Computed values

## Nb2CS MAX phase in P63/mmc
DFT (PBEsol) results
electron-phonon-coupling-weighted log-average phonon energy: 23.3 meV
London penetration depth λ_L in the clean limit: 49 nm
superconducting coherence length in the clean limit: 96 nm
relative width of the superconducting gap distribution on the Fermi surface: 32 %
electron–phonon coupling constant times mean square phonon energy: 671 meV²

## Mo7Tc in P4/mmm
DFT (PBEsol) results
electron-phonon-coupling-weighted log-average phonon energy: 21.4 meV
London penetration depth λ_L in the clean limit: 44 nm
superconducting coherence length in the clean limit: 36 nm
relative width of the superconducting gap distribution on the Fermi surface: 37 %
electron–phonon coupling constant times mean square phonon energy: 417 meV²

## La3RhSe2 in Immm, spin-orbit: if heavy
r2SCAN meta-GGA results
electron-phonon-coupling-weighted log-average phonon energy: 9.0 meV
r2SCAN London penetration depth λ_L in the clean limit, including any SOC correction: 87 nm
coherence length ξ of the defect-free superconductor from r2SCAN, with any correction for spin-orbit interaction: 323 nm
λ × mean-squared phonon energy from r2SCAN (SOC correction included, if any): 61 meV²

## YAu2Si2 in I4/mmm
DFT (PBEsol) results
electron-phonon-coupling-weighted log-average phonon energy: 12.9 meV
electron–phonon coupling constant times mean square phonon energy: 146 meV²